- intermetallic MgIr$_4$ in I4/m: DFT-r2SCAN DOS near E$_F$ (about ±0.2 eV) 0.615 states/eV per atom
- tin nickel fluoride Sn$_2$NiF$_6$ in P$\bar{3}$, (10$\bar{1}$0) face, 10.1 Å thick film: HSE03 maximum spin magnetic moment on a single atom 1.777 μB
- O$_3$PdSe, neutral missing palladium atom in a sheet, supercell size: 40 atoms: MS-PBEl E$_{vac}$ − E$_F$ 5.54 eV
- intermetallic Sc$_4$HfAl$_2$ in R$\bar{3}$m: DFT-PBEsol softest optical mode frequency at q = 0 (negative if unstable) 114.3 cm-1
- HgSe$_2$Te$_3$Zn$_4$ in R3m, (11$\bar{2}$0) face, 6.3 Å thick film: HISS computed direct gap E$_g$,dir 2.610 eV
- wurtzite BrLi in P6$_3$mc, (10$\bar{1}$0) face, 10.7 Å thick film: DFT (LDA) computed direct gap E$_g$,dir 4.690 eV [measured: bulk BrLi (NaCl structure, Fm-3m): band gap = 7.6 eV]
- calcium rhodium gallium germanide CaRh$_2$GaGe in I4mm: SG4 (remark: doubtful: it includes the strain energy of another functional's geometry) E$_{form}$ -0.75 eV atom⁻¹
- intermetallic MgLaPt$_4$Al$_2$ in R$\bar{3}$m: DFT-r2SCAN a 4.290 angstrom, cell length c 26.91 angstrom, density ρ 11.58 g cm⁻³, average nearest-neighbor distance ⟨d$_{NN}$⟩ 2.659 angstrom, minimum nearest-neighbour distance 2.570 angstrom
- intermetallic ZrCd$_3$ in Pm$\bar{3}$m, (111) face, 10.0 Å thick film: DFT-HSE06 computed bandgap energy 0.00 eV
- CaGeO$_3$ wollastonite, copper dopant on a germanium site (site 2 of 3), substitution level 1/6: BEEF-vdW (remark: doubtful: it includes the strain energy of another functional's geometry) energy of substitution 6.08 eV
- tungsten molybdenum oxide W$_4$MoO$_{12}$ in I4/mmm, neutral oxygen interstitial, 34-atom cell, μ$_i$ = μ$_i$(pure element): DFT-r2SCAN ΔE$_f$ -1.08 eV
- AsIn$_6$PSb$_4$ in P1: r2SCAN+D3(BJ) computed electronic gap between occupied and empty levels 0.000 eV
- CdGeHgSe$_4$ in I$\bar{4}$, neutral cadmium-on-mercury antisite defect, supercell size: 35 atoms: DFT-HSE06 computed largest gap near E$_F$ 1.672 eV, computed electronic gap between occupied and empty levels 1.672 eV
- InO$_4$P in I4$_1$/amd, tin dopant on an indium site, substitution level 1/6: PBEsol+D3 (remark: doubtful) net spin magnetisation per cell 0.000 μB, maximum spin magnetic moment on a single atom 0.000 μB
- scandium silver aluminum germanide Sc$_3$AgAl$_3$Ge$_2$ in P31m, neutral scandium-on-aluminum antisite defect, supercell size: 27 atoms: r2SCAN+SOC DOS near E$_F$ (about ±0.4 eV) 0.531 states/eV per atom
- palladium platinum germanide PdPtGe in P3m1, (11$\bar{2}$0) face, 8.1 Å thick film: DFT (LDA) (remark: doubtful: it includes the strain energy of another functional's geometry) surface formation energy 1.80 J/m2
- S$_2$Se$_4$Sn$_2$Ti in P$\bar{3}$m1, zirconium dopant on a titanium site, substitution level 1/4: r2SCAN+D3(BJ) a 3.707 angstrom, cell length c 18.26 angstrom, mean distance between the dopant and its 6 nearest neighbours 2.677 angstrom, ΔV$_{atom}$/V$_{atom}$ 1.120 %
- intermetallic Sc$_5$Ru$_4$Ga in P4/mmm: HISS computed bandgap energy 0.00 eV
- Zr8Pd5Pt3Sn2Ge2Si4 in Cm: r2SCAN+rVV10 direction-averaged hole mass m$_h$ (harmonic mean) 0.503 m₀, mixing enthalpy with respect to Pm Zr$_4$Pt$_4$SnGeSi$_2$ and Pm Zr$_4$Pd$_4$SnGeSi$_2$ -0.931 meV/atom
- La3AuZn2 in P4/mmm, (110) surface, 10.5 Å film: rMS-RPBEl E$_{vac}$ − E$_F$ 2.65 eV
- ScFeSi in I4/mmm, (100) surface, 3.8 Å film: DFT-HSE06 net magnetic moment μ 0.57 μ_B/atom
- beryllium zinc mercury telluride Be$_2$Zn$_5$Hg$_3$Te$_{10}$ in Pm: LC-ωPBE median optical transition energy E$_{med}$ 9.874 eV
- intermetallic Fe$_2$CoPdNi$_2$ in C2/m, (100) face, 11.3 Å thick film: DFT-r2SCAN E$_{vac}$ − E$_F$ 4.22 eV
- intermetallic PdNi$_5$ in P$\bar{6}$m2: DFT-PBEsol shear sound speed (polycrystalline) 2.805 km s⁻¹, Θ$_D$ (elastic) 418.3 K